When the (11-20) surface of BaVF6 in R-3 (7.4 Å film) is calculated with r2SCAN, the ionization energy is 6.49 eV.
We ran r2SCAN on a (101)-oriented tetragonal AlAuS₂ surface in P4₂/m (12.5 Å film) and found that its ionization energy is 6.48 eV.
When an ultrathin sheet of trigonal As in P-3m1 (1 layer) is calculated with LDA+SOC, the ionization energy is 5.52 eV.
When a (110)-oriented monoclinic Sr₂SiO₄ surface in P2₁/m (7.7 Å film) is calculated with SCAN+rVV10, the ionization energy is 3.93 eV.